DFT results

single substitutional Mo impurity in the surface plane of W(100) | BEEF-vdW on rescaled rev-vdW-DF2 geometries (remark: the same calculation in rev-vdW-DF2 missed its lab check on pure metals) | substitution energy (Mo taken from solid Mo, W returned to solid W) -0.44 eV | segregation energy (from the like site 4.6 Å deep, negative if this site is favored) -0.39 eV